First-principles data

## rhombohedral Ni$_{4}$Ga$_{3}$Ge (nickel gallium germanide) (No. 146), point defect Ge$_{\mathrm{Ni}}^{0}$ (next to 6 Ga, 1 Ge and 6 Ni), 32-atom cell
r²SCAN results
mean outward shift of the defect site's first shell of neighbours: 0.053 Å
largest shift of a host atom: 0.187 Å

## tetragonal Ca-Mg-La compound Ca$_{3}$Mg$_{4}$La (No. 123), point defect V$_{\mathrm{Mg}}^{0}$ (next to 4 Ca and 4 La), 32-atom cell
r²SCAN results
mean outward shift of the defect site's first shell of neighbours: -0.144 Å
largest shift of a host atom: 0.312 Å

## tetragonal W$_{2}$RuB$_{2}$ (tungsten ruthenium boride) (No. 127), point defect V$_{\mathrm{B}}^{0}$, 30-atom cell
r²SCAN results
mean outward shift of the defect site's first shell of neighbours: 0.037 Å
largest shift of a host atom: 0.108 Å

## monoclinic Nb-Ga-Sn compound Nb$_{5}$GaSn$_{2}$ (No. 15), point defect V$_{\mathrm{Sn}}^{0}$, 32-atom cell
GGA-PBEsol results
mean outward shift of the defect site's first shell of neighbours: -0.123 Å
largest shift of a host atom: 0.277 Å

## triclinic BaAgF$_{5}$ (barium silver fluoride) (No. 2), point defect V$_{\mathrm{F}}^{0}$ (site 3 of 5), 28-atom cell
r²SCAN results
remark: doubtful: a label or description may not fit the structure that was computed
mean outward shift of the defect site's first shell of neighbours: 0.338 Å

## monoclinic Al$_{3}$Ga$_{3}$N$_{5}$P (No. 6), point defect V$_{\mathrm{N}}^{0}$ (site 1 of 5), 24-atom cell
r²SCAN results
mean outward shift of the defect site's first shell of neighbours: -0.001 Å
largest shift of a host atom: 0.107 Å

## tetragonal Mg-Zr-Pd compound Mg$_{3}$ZrPd$_{4}$ (No. 123), point defect Zr$_{\mathrm{Pd}}^{0}$ (8-fold site), 32-atom cell
r²SCAN results
mean outward shift of the defect site's first shell of neighbours: 0.171 Å
largest shift of a host atom: 0.218 Å

## Pd2AuSi4 (R-3m), neutral Si-on-Au antisite, 28-atom cell
r²SCAN results
mean outward shift of the defect site's first shell of neighbours: -0.103 Å
largest shift of a host atom: 0.209 Å

## InAl2PAs2 (P3m1), neutral As-on-In antisite (next to 3 As and 1 P), 48-atom cell
GGA-PBEsol results
mean outward shift of the defect site's first shell of neighbours: 0.014 Å
largest shift of a host atom: 0.132 Å

## tetragonal Ti-Cr-Co compound Ti$_{2}$CrCo (No. 123), point defect V$_{\mathrm{Ti}}^{0}$, 32-atom cell
r²SCAN results
mean outward shift of the defect site's first shell of neighbours: 0.024 Å
largest shift of a host atom: 0.169 Å

## tetragonal At$_{2}$Cl$_{2}$Cs$_{2}$Pb (No. 139), point defect Cl$_{\mathrm{At}}^{0}$, 35-atom cell
r²SCAN results
mean outward shift of the defect site's first shell of neighbours: -0.080 Å
largest shift of a host atom: 0.197 Å

## trigonal Ba$_{3}$ScTi$_{2}$O$_{9}$ (barium scandium titanium oxide) (No. 164), point defect Sc$_{\mathrm{Ti}}^{0}$, 30-atom cell
GGA-PBEsol results
mean outward shift of the defect site's first shell of neighbours: 0.090 Å
largest shift of a host atom: 0.097 Å

## triclinic Br$_{3}$GeIn (No. 2), point defect V$_{\mathrm{Ge}}^{0}$, 30-atom cell
GGA-PBEsol results
mean outward shift of the defect site's first shell of neighbours: 0.143 Å
largest shift of a host atom: 0.808 Å

## Ta3Nb2N5 (P-6m2), neutral Nb vacancy, 40-atom cell
r²SCAN results
mean outward shift of the defect site's first shell of neighbours: 0.074 Å
largest shift of a host atom: 0.156 Å

## monoclinic TaV$_{5}$C$_{6}$ (tantalum vanadium carbide) (No. 12), point defect Vac$_{\mathrm{C}}^{0}$ (site 2 of 2), 36-atom cell
r²SCAN results
mean outward shift of the defect site's first shell of neighbours: 0.132 Å
largest shift of a host atom: 0.181 Å

## tetragonal Ti-Mo-Ni compound Ti$_{3}$MoNi$_{2}$ (No. 123), point defect Ti$_{\mathrm{Ni}}^{0}$, 24-atom cell
r²SCAN results
mean outward shift of the defect site's first shell of neighbours: 0.024 Å
largest shift of a host atom: 0.075 Å